- zinc-blende SnC: MACE-MPA-0 (machine-learned potential) bulk modulus 134 GPa